Q: What does r²SCAN+rVV10 give for strontium manganese fluoride (SrMnF6) in R-3m?
A: The calculated widest gap near the Fermi level is 3.349 eV and the calculated gap between filled and empty levels is 3.349 eV.

Q: What does MS1 give for Ag2KPSe4 in I-42m?
A: The calculated widest gap near the Fermi level is 0.780 eV and the calculated gap between filled and empty levels is 0.780 eV.